{"compound": "Cu(111) (clean surface)", "system": "surface Cu atom (bonded to 9 Cu, and to 2 C of the adsorbate; 0.1 Å above the adsorbate-free surface's top heavy atom; one of 2 alike) beside intact adsorbed CpH, coverage = 1.14/nm2", "method": "r2SCAN on r2SCAN+rVV10 geometries", "Bader atomic charge q(Cu) in the electronic ground state [e]": 0.11, "Bader charge of Cu with the core hole (hole charge included) [e]": 0.59}